Computed values

Crystal; Space group; Theory; Remark; Result
tetragonal CaGeN₂(001)/hexagonal GaN(112̄0) junction; -; r²SCAN+rVV10; -; "ideal work of separation (W_sep) 3.30 J m-2; shortest interfacial contact distance 1.88 Å; interfacial dipole energy -2.35 eV"
Ti5Zn2C3; R-3m; r²SCAN; -; magnetization M 0.00 Bohr magnetons per atom
O in Ag at 850 K; -; r²SCAN; -; "free energy of solute segregation to grain boundaries -0.281 eV; most negative segregation energy -0.703 eV; ΔV per solute atom 13.2 Å^3"
monoclinic AlGa₃N₄(010) [wurtzite (11-20)] on a tetragonal AgAlS₂(103) substrate; -; r²SCAN+rVV10 with HSE06 band edges; -; "valence band offset of AlGa₃N₄ with respect to AgAlS₂ -0.363 eV; conduction band offset of AlGa₃N₄ with respect to AgAlS₂ 0.178 eV"
Cmcm Sr2Ta2O7(010) on P4mm BaTiO3(110); -; r²SCAN+rVV10; -; "ideal work of separation (W_sep) 1.07 J m-2; shortest interfacial contact distance 2.37 Å; interfacial dipole energy -0.431 eV"
Ti/SiGe(001) Schottky junction; -; r²SCAN with HSE06 band edges; -; "electron barrier height 0.393 eV; hole barrier height 0.641 eV"
cubic TiN(100)/cubic K₂PtCl₆(100) junction; -; r²SCAN+rVV10; -; "shortest interfacial contact distance 2.28 Å; interfacial dipole energy -1.16 eV"
tetragonal MgF₂(101) on a trigonal CaMg₂Bi₂(0001) substrate, fit 2; -; r²SCAN+rVV10 with HSE06 band edges; -; "valence band offset of MgF₂ with respect to CaMg₂Bi₂ -7.56 eV; conduction band offset of MgF₂ with respect to CaMg₂Bi₂ 1.50 eV"
Cmcm ZrSi2(010) on F-43m InP(100); -; r²SCAN+rVV10; -; shortest interfacial contact distance 2.26 Å
CaSi/AlP(001) Schottky junction; -; r²SCAN with HSE06 band edges; "this method failed a lab check: a barrier's change between two contacts on one III–V crystal; this method failed a lab check: a barrier's change between two nitrides or other such compounds on Si or Ge"; "electron barrier height 0.513 eV; hole barrier height 1.75 eV"
cubic CdS(110) on an orthorhombic Sr₃SiO(100) substrate; -; r²SCAN+rVV10 with HSE06 band edges; -; "valence band offset of CdS with respect to Sr₃SiO -1.73 eV; conduction band offset of CdS with respect to Sr₃SiO -0.306 eV"
cubic PbSe(100)/orthorhombic Cu₂MgSiS₄(010) junction; -; r²SCAN+rVV10; -; "ideal work of separation (W_sep) 0.382 J m-2; shortest interfacial contact distance 2.46 Å; interfacial dipole energy -0.525 eV"
cubic PtAs₂(110)/cubic BeS(110) junction; -; r²SCAN+rVV10; -; "ideal work of separation (W_sep) 0.681 J m-2; shortest interfacial contact distance 2.24 Å; interfacial dipole energy -0.129 eV"
cubic MgSe(100) on a tetragonal MgAs₄(103) substrate, fit 3; -; r²SCAN+rVV10 with HSE06 band edges; -; "valence band offset of MgSe with respect to MgAs₄ -0.917 eV; conduction band offset of MgSe with respect to MgAs₄ 0.217 eV"
hexagonal MgMoN₂(0001) on a cubic Li₂O(111) substrate; -; r²SCAN+rVV10 with HSE06 band edges; -; "valence band offset of MgMoN₂ with respect to Li₂O 4.84 eV; conduction band offset of MgMoN₂ with respect to Li₂O -0.548 eV"
cubic AlSb(110)/monoclinic As₂Se₃(010) junction; -; r²SCAN+rVV10; -; "ideal work of separation (W_sep) 0.441 J m-2; shortest interfacial contact distance 2.52 Å; interfacial dipole energy 0.0905 eV"
Ru(0001) on ZrO2(101) (tetragonal zirconia structure); -; r²SCAN+rVV10 with HSE06 band edges; -; electron barrier height 1.78 eV
HfY₄N₅(312̄) surface; C2/m, no. 12; r²SCAN; -; surface energy per unit area 1.22 J m-2
cubic Mo₃Ga(111)/hexagonal CrSb(0001) junction; -; r²SCAN+rVV10; -; "ideal work of separation (W_sep) 4.07 J m-2; shortest interfacial contact distance 2.58 Å; contact potential difference 0.847 eV"
hexagonal Mg(101̄0)/HfO₂(011) [Pbca] junction, fit 4; -; r²SCAN+rVV10; -; "shortest interfacial contact distance 2.02 Å; interfacial dipole energy 0.904 eV"
P6322 SrTa4O11(10-12) on P31c Ge3N4(10-10); -; r²SCAN+rVV10; -; "ideal work of separation (W_sep) 2.11 J m-2; shortest interfacial contact distance 1.71 Å; interfacial dipole energy -0.107 eV"
monoclinic TaSe₃(001)/cubic Lu₂O₃(100) interface; -; r²SCAN+rVV10 with HSE06 band edges; this method failed a lab check: a barrier's change between two metals on one substrate; "electron barrier height 2.31 eV; hole barrier height 3.40 eV"
ZrSiS contact to monolayer GaTe; -; r²SCAN+rVV10 with HSE06 band edges; this method failed a lab check: a barrier's change between two contacts, against spectra; "electron barrier height 1.18 eV; hole barrier height 0.946 eV"
rhombohedral InF₃(101̄4) on a cubic ZnTe(110) substrate; -; r²SCAN+rVV10 with HSE06 band edges; -; "valence band offset of InF₃ with respect to ZnTe -5.37 eV; conduction band offset of InF₃ with respect to ZnTe -0.968 eV"
cubic Ca₃SnO(100) on a cubic LiI(100) substrate; -; r²SCAN+rVV10 with HSE06 band edges; -; "valence band offset of Ca₃SnO with respect to LiI 4.73 eV; conduction band offset of Ca₃SnO with respect to LiI 0.00774 eV"
rhombohedral MgPdF₆(011̄2) on an orthorhombic SrSi₆N₈(010) substrate; -; r²SCAN+rVV10 with HSE06 band edges; -; "valence band offset of MgPdF₆ with respect to SrSi₆N₈ -2.86 eV; conduction band offset of MgPdF₆ with respect to SrSi₆N₈ -3.06 eV"
cubic Ag(110)/tetragonal SrS₂(100) junction, fit 3; -; r²SCAN+rVV10; -; "shortest interfacial contact distance 2.49 Å; interfacial dipole energy 0.367 eV"
F-43m CuCl(110) on Cmce P(010); -; r²SCAN+rVV10 with HSE06 band edges; -; "valence band offset of CuCl with respect to P -0.717 eV; conduction band offset of CuCl with respect to P 1.25 eV"
tetragonal MoSi₂(101)/hexagonal InN(101̄0) interface; -; r²SCAN+rVV10 with HSE06 band edges; this method failed a lab check: a barrier's change between two metals on one substrate; "electron barrier height -0.647 eV; hole barrier height 1.33 eV"
ZrSiSe contact to monolayer WS₂; -; r²SCAN+rVV10; -; "unrelaxed W_sep 0.291 J m-2; interlayer distance 3.40 Å; WF of the contact 4.91 eV; vacuum level shift on adding the 2D layer 0.0661 eV"
tetragonal GeO₂(110)/cubic CrN(100) junction; -; r²SCAN+rVV10; -; "ideal work of separation (W_sep) 1.51 J m-2; shortest interfacial contact distance 1.96 Å; interfacial dipole energy 1.84 eV"
CH on ZrS2; -; r²SCAN+rVV10 with HSE06 band edges; unreliable, as it has next to no gap; conduction band offset of CH with respect to ZrS₂ 3.43 eV